## bare Co(0001), surface Co atom (bonded to H and 9 Co; level with the adsorbate-free surface's top heavy atom; one of 2 alike) beside the adsorbed product of the step BH3 → BH2* + H*, coverage 1.19 per nm²
RPBE ΔSCF on r²SCAN+rVV10 geometries results
remark: its lab check passed, but had no case like this; the product may have lower forms; about the mean of a spin-split line
cobalt 2p3/2 core-electron binding energy shift (ΔCEBE) from the same level in the substrate: -0.13 eV